Calculated properties

- Sc3Te4 (Cmmm), lanthanum replacing scandium (site 1 of 2), site fraction 1/12: MS-PBEl average DOS within approximately ±0.4 eV of the Fermi level 0.385 states/eV per atom
- Co2Ni7Pt2 (C2/m): HSE average DOS within approximately ±0.4 eV of the Fermi level 0.321 states/eV per atom, DOS spin polarization near EF -35.85 %, largest on-site spin moment 2.111 Bohr magnetons
- Ge2MoSi6W3 (C2/m), neutral germanium vacancy, cell size N_atoms = 36: r²SCAN average DOS within approximately ±0.4 eV of the Fermi level 0.289 states/eV per atom
- AuN3Ti4 (P63/mmc), boron replacing nitrogen (site 2 of 2), B doping level: 16.7%: MS-PBEl average DOS within approximately ±0.4 eV of the Fermi level 0.485 states/eV per atom
- Ag3Pt5 (C2/m), magnesium replacing silver (site 1 of 2), site fraction 1/9: r²SCAN average DOS within approximately ±0.4 eV of the Fermi level 0.797 states/eV per atom
- Al4IrSi2Y (P4/mmm): OFR2 average DOS within approximately ±0.4 eV of the Fermi level 0.302 states/eV per atom
- molybdenum mononitride (P63/mmc), hafnium replacing molybdenum (site 1 of 2), site fraction 1/36: GGA-PBEsol average DOS within approximately ±0.4 eV of the Fermi level 0.411 states/eV per atom
- Ta4AlB10 (P6/mmm), Nb substituting for Ta (site 1 of 2), 25% Nb: WC average DOS within approximately ±0.4 eV of the Fermi level 0.261 states/eV per atom